According to DFT-HSE06, the point defect Co$_{C}$ in cubic carbon [Fd$\bar{3}$m] (charge -2, spin 3/2, about Td symmetry, nucleus: Co with 4 C at 1.78 Å, part of the defect and with the most spin) (remark: not checked against measurements) has an e²Qq/h (⁵⁹Co) of 0.00 MHz.